We ran r²SCAN+rVV10 on substitutional Ba on the Y site (Ba(Y)) in perovskite YVO3 (Pnma) (x_Ba = 12.5%) and found that its net spin moment of the cell is 15 μB and its largest spin moment on one atom is 1.442 μB.